Computed values

* SeOF2 [Pca21]: r²SCAN+rVV10 bulk modulus B 16 GPa
* D022 TaNi3 [I4/mmm]: r²SCAN density ρ 12.35 g/cm^3, signed distance to the hull of all other phases (positive above) -73 meV atom⁻¹, E_coh 5.82 eV/atom, total DOS at the Fermi energy 0.36 per eV per atom
* Ru63Rh [Fmm2]: r²SCAN E_f 0.0 eV/atom
* BaSr2O3 [P-3m1], substrate: GaN(0001): r²SCAN ε_misfit on GaN(0001) (best simple lattice match) 14.7 %, misfit strain for the best symmetry-preserving match to GaN(0001) 1.5 %, misfit strain for the best simple symmetry-preserving match to GaN(0001) 14.7 %, smallest commensurate supercell area on GaN(0001) with strain ≤ 2% 35 Å²
* CaSn(BO3)2 [R-3]: HSE06 calculated band gap 5.9 eV
* Hg3BeTe4 (001) surface [I-42m], against: water: HSE06, as a correction to r²SCAN+rVV10 (remark: about 0.5 eV more on a face of like energy) HSE06 ionisation potential (IP) 5.01 eV, HSE06 electron affinity 4.00 eV
* ThB2C (0001) surface [R-3m]: PBEsol electron work function 2.8 eV
* PrCuAl2 (0001) surface [R-3m]: r²SCAN (remark: on (0001), C next to Pr, H to Cu and Pr) energy of dissociatively adsorbed CH4 with adjacent fragments, using the r²SCAN functional 0.09 eV
* Y2CoGe4 [Amm2], (115) surface, no spin: r²SCAN E_surf 1.2 J/m2
* ordered In0.5Ga0.5Te [P6_3mc]: r²SCAN E_f -0.4 eV/atom
* orthorhombic LaGaO3 [Pnma], (101) surface: r²SCAN (remark: perhaps lowered by a distortion) E_surf 1.4 J/m2
* CuGeAsTe [R3m]: HSE06 calculated band gap 0.0 eV